Computed values

Task: estimate the DFT-PBE result for L12 TaIr3 in Pm-3m.
Answer: mass per unit volume 20.84 g/cc, atomization energy per atom 8.22 eV atom⁻¹ and electronic density of states at the Fermi level N(EF) 0.33 per eV per atom
In experiments on it, the density is 20.6 g/cm³ (approximate).

Task: estimate the DFT-r2SCAN result for Ni7Cd2B7 in Cmcm, orthorhombic.
Answer: mass per unit volume 7.80 g/cc, energy above the lowest-energy combination of other phases 32 meV/atom, atomization energy per atom 5.06 eV atom⁻¹ and electronic density of states at the Fermi level N(EF) 0.31 per eV per atom

Task: estimate the DFT-r2SCAN result for ReOsAl3Si in Amm2, orthorhombic.
Answer: mass per unit volume 9.89 g/cc, energy above the lowest-energy combination of other phases 39 meV/atom and atomization energy per atom 5.69 eV atom⁻¹

Q: What does DFT-PBE give for FeSi2 in Fm-3m?
A: The mass per unit volume is 4.76 g/cc, the energy above the lowest-energy combination of other phases is 187 meV/atom, the atomization energy per atom is 4.93 eV atom⁻¹ and the electronic density of states at the Fermi level N(EF) is 0.88 per eV per atom.
As measured, FeSi2 (Cmce) has a density of 4.74 g/cm³.

Q: What does DFT-r2SCAN give for Ti2HgN in P63/mmc?
A: The mass per unit volume is 9.10 g/cc, the energy above the lowest-energy combination of other phases is -34 meV/atom, the atomization energy per atom is 4.80 eV atom⁻¹ and the electronic density of states at the Fermi level N(EF) is 0.46 per eV per atom.

Task: estimate the DFT-r2SCAN result for Ta4SiSb2 in I4/mcm.
Answer: mass per unit volume 12.49 g/cc, energy above the lowest-energy combination of other phases 31 meV/atom, atomization energy per atom 6.29 eV atom⁻¹ and electronic density of states at the Fermi level N(EF) 0.59 per eV per atom

Task: estimate the DFT-r2SCAN result for Lu2OF4 in Pmma, orthorhombic.
Answer: mass per unit volume 6.57 g/cc, energy above the lowest-energy combination of other phases 131 meV/atom and atomization energy per atom 6.31 eV atom⁻¹

Q: What does DFT-r2SCAN give for BaLa2BeO5 in I4/mcm, tetragonal?
A: The mass per unit volume is 6.63 g/cc, the energy above the lowest-energy combination of other phases is 45 meV/atom and the atomization energy per atom is 6.43 eV atom⁻¹.